Computed values

Ag2AsPSe4 in P1, No. 1 | r²SCAN+rVV10 | CBM effective mass 0.55 m_0
AuBi3 in P21/m, No. 11 | r²SCAN+rVV10 | CIELAB lightness L* 89 | a* value 0.00 | colour coordinate b* 1 | colour coordinate C* (CIELAB) 1
HfIn6Zr5 in Immm, No. 71 | r²SCAN | density of states at the Fermi energy 0.59 per eV per atom
Fe3Nb2Sn in P63/mmc, No. 194 | r²SCAN | CIELAB lightness L* 79 | a* value -1 | colour coordinate b* 3 | colour coordinate C* (CIELAB) 4